Compound	Space group	Case	Method	Remark	Result
N on O's site with added F near the interface of amorphous HfO2 on amorphous In2O3	-	5.5 Å into the amorphous In2O3 from interface 1	r²SCAN	one site in one model; shallow levels aren't counted; includes a wider rearrangement of the stack; its depth differs with its charge	most stable charge state over the full E_F range of the a-In2O3 bandgap 6 e
gaseous NbCl5(PMe3)	-	name: pentachloro(trimethylphosphine)niobium	ωB97M-V//ωB97X-D3(BJ)	-	root-mean-square radius of the orbital emptied on vertical ionisation 2.4 Å
interstitial H in the HfO2/Ge(001) interface region	-	0.1 Å into the Ge from interface 2, the lower (001) face of Ge against HfO2, bonded to 1 O at charge +1, bonded to 1 O at charge -1	HSE06	one site in one model; a metastable level; includes a wider rearrangement of the stack; the H stays a proton, with its electrons on the stack's own atoms; this method missed its lab check	thermodynamic charge-state transition energy (0/-1) from the top of the germanium valence band 0.39 eV; depth of the (0/-1) transition level below the Ge conduction band edge 0.28 eV; ε(0/-1) − E_VBM, a-HfO2 2.18 eV; CTL (0/-1) depth below the a-HfO2 CBM 3.38 eV
hydroxyl-covered monoclinic HfO2(-111) with OH densities of 2.3 nm⁻² (terminal) and 2.3 nm⁻² (bridging)	-	N atom (bonded to 2 C and Sn, and to Hf of the surface; one of 2 alike) of intact adsorbed Sn(NMe2)4, coverage 0.76 per nm²	r²SCAN+rVV10	at best metastable, as a reacted form is lower	distance from N to its nearest bonded C neighbour 1.47 Å; maximum bond distance r_max(N–C) 1.48 Å; length of the N–Sn bond 2.15 Å; length of the N-Hf bond to the substrate 2.48 Å; vertical position with respect to the top non-H surface atom prior to adsorption 0.7 Å
Pmc21 MgZnO2 doped with 1.3×10^21 cm^-3 H on O sites (3.12% substitution)	-	ordered alloy, periodic array of neutral dopants, site beside 2 Mg and 2 Zn, at the undoped r2SCAN lattice, site symmetry m, no spin-orbit coupling	r²SCAN	not checked against measurements; another form is close in energy, and other methods may prefer it	Fermi level position above the conduction band edge of the undoped host in the rigid-band approximation (RBA) at the same electron count 1.096 eV; D(E_F) for rigid bands of the pure host at matched electron density 2.3e+21 per eV per cm³
amorphous indium gallium zinc oxide with an atomic ratio of In:Ga:Zn = 4:1:1	-	In atom (bonded to 6 O; 3.99 Å from the defect) at an O vacancy holding one H (charge -1; as H on metal; the missing O was bonded to 1 In and 2 Ga; nearest metals Ga at 1.6 Å, In at 1.7 Å, Ga at 2.1 Å, In at 3.5 Å and In at 3.6 Å)	r²SCAN	not checked against measurements; a learned potential made the glass; it may ionize in a larger cell; metals trap two of the electrons, and in HSE06 such forms are almost never as stable as charge +1; without the cell's charged background, about 0.2 eV higher per unit of positive charge; with the core hole its sign may differ	In 1s binding energy shift in the initial-state approximation, relative to the In mean in the pristine film 0.02 eV; In 1s binding energy shift in the initial-state approximation, relative to the same atom without the defect 0.09 eV
an O vacancy with added 2 H near the interface of orthorhombic HfO2(100) on amorphous SiO2	-	0.7 Å into the orthorhombic HfO2 from interface 1	HSE06	one site in one model; this method missed its lab check	CTL (+2/0) relative to the o-HfO2 VBM 4.36 eV; CTL (0/-1) relative to the o-HfO2 VBM 5.71 eV
free-standing (010) slab of polar orthorhombic (Pca21) HfO2 with 6 cation layers	-	polar axis c, 2×1 cell, bare, doped with 2 Y for Hf and 1 O vacancy per 53 Å² cell, dopants in the middle layers	PBEsol on r²SCAN+rVV10 geometries	not checked against measurements; includes the doped film's leaving its phase; its sign can depend on which middle layer the dopants took	dopant-induced change in the vacuum energy difference across the slab (surface with higher E_vac before doping minus the opposite surface) -0.34 eV
the reaction H2O* + Cl* → HCl* + OH* on Al/Cu-terminated η2-CuAl(001) (axes b < c < a)	-	-	RPBE//rev-vdW-DF2	a lower minimum lies just before the saddle	reaction barrier referenced to the separately adsorbed reactants 0.94 eV
bare GaN(10-10)	-	Si atom (bonded to 2 H and 2 I) of intact adsorbed SiH2I2, coverage 1.01 per nm²	r²SCAN ΔSCF on r²SCAN+rVV10 geometries	not checked against measurements; at best metastable, as a reacted form is lower; less sure, as electrons probably drifted into a level that the hole pulls down	ΔBE(Si 2p3/2) vs. Si bonded to 2 H and 2 I in SiH2I2(g) -0.49 eV; screening part of the silicon 2p3/2 core-level shift measured from Si with 2 H and 2 I bonded neighbours in SiH2I2 vapour -1.53 eV
a 3-atom Mg cluster on 4H-SiC(0001), with one H on each top Si atom	-	lowest flat-lying form	r²SCAN+rVV10	-	minimum intra-cluster Mg-Mg bond length 3.19 Å; shortest distance to a surface H atom 3.16 Å; total Bader charge of the cluster 0.15 e; m_s of the cluster (Hirshfeld, net) 0.0 μ_B; E_adh, frozen free-cluster reference (positive = bound) 0.40 eV
IrSi	Pnma	Ga atom occupying an Ir lattice site, rich limits set by the pure elements or spontaneous vacancies, ignoring other compounds	RPBE on r²SCAN geometries	not checked against measurements	Ga impurity formation energy in the Ir-rich limit, referenced to bulk Ga 1.10 eV; Ga impurity formation energy in the Si-rich limit, referenced to bulk Ga -0.23 eV
AlSb	F-43m	interstitial H, charge +1	r²SCAN	-	nearest-neighbor H–Al distance 1.77 Å; nearest-neighbor H–Sb distance 1.78 Å; distance from H to each of its 2nd to 4th closest Sb neighbours 3.45 Å; distance between H and its 2nd closest neighboring Al atom 3.49 Å; H–Al distance (3rd to 4th nearest Al atoms) 3.51 Å
abstraction (PhEt)Ru(C4H6) + F → Ru(cyclo[C(CHCH3)CHCHCHCHCH])(CH2CHCHCH2) + HF in the gas phase	-	PhEt: ethylbenzene	ωB97M-V//ωB97X-D3(BJ)	-	Eckart tunnelling correction κ for the highest-energy TS at 100 °C 1; Eckart tunnelling correction κ for the highest-energy TS at 200 °C 1; Eckart tunnelling correction κ for the highest-energy TS at 300 °C 1; Eckart tunnelling correction κ for the highest-energy TS at 400 °C 1
SiH3NMe2 adsorbate on the bare Ag(111) surface	-	coverage 0.87 per nm², intact	vdW-DF2	the same calculation in r2SCAN+rVV10 missed its lab check	electronic adsorption energy ΔE_ads, exothermic negative -0.50 eV
amorphous InGaZnO4 with a surface OH density of 6.9 nm⁻²	-	band of the Ga-O stretch of O bonded to Ga and Si (mixed with the antisymmetric Si-Cl stretch of Cl bonded to Si; the lower in wavenumber of 2 such; one mode per cell) at the reacting site after the step O-H* + O-Si(SiCl3)Cl2* → (O)2Si(SiCl3)Cl* + HCl (earlier: Si2Cl6 binds at O-H and loses Cl as HCl; SiCl3 = trichlorosilyl), 1.2 nm² cell	r²SCAN+rVV10	not checked against measurements; one small patch, and a learned potential made the glass; the product may have lower forms	IR intensity per cell from the dynamic dipole normal to the surface 8.6 km/mol